{"compound": "NbNaS2", "space_group": "No. 194", "system": "using the NaNbSe2 cell parameters", "method": "DFT-PBE", "Voigt–Reuss–Hill shear modulus [GPa]": 29.17, "Young's modulus E in the Hill approximation [GPa]": 69.78, "C11 [GPa]": 107.4, "C12 [GPa]": 24.01, "C13 [GPa]": 4.61}
{"compound": "WS2", "system": "sheet", "method": "DFT-PBE", "E_vac − E_F [eV]": 5.7}
{"compound": "Co4CuPd", "space_group": "No. 123", "method": "MACE-MPA-0 (machine-learned potential)", "remark": "without LO-TO splitting", "highest phonon wavenumber at q = 0 (without LO–TO splitting) [cm⁻¹]": 302}
{"compound": "CSi5", "space_group": "I-4m2", "method": "DFT-PBEsol", "formation energy per atom [eV per atom]": 0.2}